[r²SCAN] K₂BaCd₂H₈ [R3̄m, #166]: heat of formation = -0.28 eV atom⁻¹
[r2SCAN shifted to the HSE06 gap+SOC] PbSnTe₂ [R3m, #160]: theoretical onset–gap separation (E_onset − E_gap) = 0.41 eV, direct absorption onset at α = 10 μm⁻¹ = 1.01 eV, absorption coefficient at 589 nm from direct transitions = 66 per μm, ideal PCE at 0.5 μm absorber thickness (direct transitions only) = 1.2 %
[r2SCAN+rVV10] Y₈BiSb₃Te₄ [R3̄m, #166]: Drude plasma frequency = 4.21 eV, root-mean-square Fermi velocity = 7.15 ×10⁵ m/s, product of resistivity and mean free path = 20.7 ×10⁻¹⁶ Ω m², ħω_p,min = 4.14 eV, Drude plasma energy (maximum over directions) = 4.25 eV, ρ × λ (best axis) = 20.5 ×10⁻¹⁶ Ω m²
[r²SCAN] SrCaCu₂Sb₂ [P3̄m1, #164]: ε1 at 633 nm = 24, imaginary dielectric function ε2(633 nm) = 17
[r²SCAN] YBO2Se [Cmc21]: 44 component of the elastic stiffness tensor in Voigt notation = 46.8 GPa, 55 component of the elastic stiffness tensor in Voigt notation = 19.2 GPa, 66 component of the elastic stiffness tensor in Voigt notation = 0.8 GPa
[r²SCAN] Ni12Al3Ge [P4/mmm]: saturation magnetization = 0.21 T, spin polarisation at the Fermi level = -65 %
[r²SCAN] La₂PdZn₄Si₃ [P4̄m2, #115]: Drude plasma frequency = 3.36 eV, root-mean-square Fermi velocity = 4.71 ×10⁵ m/s, product of resistivity and mean free path = 22.9 ×10⁻¹⁶ Ω m², ħω_p,min = 2.11 eV, Drude plasma energy (maximum over directions) = 3.84 eV, ρ × λ (best axis) = 18.4 ×10⁻¹⁶ Ω m²
[r²SCAN] Ti2RhCu3 [Fddd]: Ti-3d N(EF) per eV per Ti atom = 1.32, Rh-4d N(EF) per eV per Rh atom = 0.33, Cu-3d N(EF) per eV per Cu atom = 0.13